formula, symmetry, method, remark, E_f [eV atom⁻¹]
hexagonal YInS2, P63/mmc, mBEEF, doubtful: it includes the strain energy of another functional's geometry, -1.57
monoclinic Rb2PdCdHgCl8, Cm, r²SCAN, -, -1.37
AgInSTe, I212121, PBEsol+D3, doubtful: it includes the strain energy of another functional's geometry, -0.31
rhombohedral LiCa3Ru2Ga6, R3m, SOGGA, -, -0.39
monoclinic CdMgSSe, Cm, WC, doubtful: it includes the strain energy of another functional's geometry, -0.97
cubic Cs3PS4, I-43m, PET-MAD-S 1.6+D3(BJ) (machine-learned potential), -, -1.21
Pb3ZnSe2Te2, R-3m, rev-vdW-DF2, -, -0.43
cubic Pt3AuAl8, Pm-3m, r²SCAN, -, -0.86
Na4Se3S, P3m1, LDA, -, -0.84
rhombohedral Ba2SrRuO6, R-3, PBEsol, not the ground state, -2.21
PtPb2, Fm-3m, PBEsol, -, -0.17
monoclinic InGaY4N6, Cm, LDA, doubtful: it includes the strain energy of another functional's geometry, -1.38
V4CN3, Pmm2, PBEsol, -, -1.08
tetragonal CaYPd2, P4/mmm, r2SCAN+rVV10, -, -0.80
rhombohedral Zn5STe4, R3m, SCAN, doubtful: it includes the strain energy of another functional's geometry, -0.52
trigonal NbWC, P3m1, BEEF-vdW, -, -0.32